Computed values

AuAl2 (Fm-3m), dissolved Ni, rich limits set by the pure elements or spontaneous vacancies, ignoring other compounds by optB86b-vdW on r2SCAN geometries (remark: the same calculation in r2SCAN missed its lab check; this route is in doubt) → equilibrium activation energy of diffusion by Al vacancies, from its most stable site (Au-rich) 2.35 eV, equilibrium activation energy of diffusion by Al vacancies, from its most stable site (Al-rich) 4.99 eV